Computed values

Within DFT (PBEsol), a (110) slab of Si2 Ta1 Zr3 [Fmm2] (slab thickness = 9.0 Å) is found to have a surface formation energy of 2.40 J m⁻².
Within DFT (PBEsol), the (101) surface of Nb4WSi3 [I4/mcm] (11.2 Å film) is found to have a surface formation energy of 2.55 J m⁻².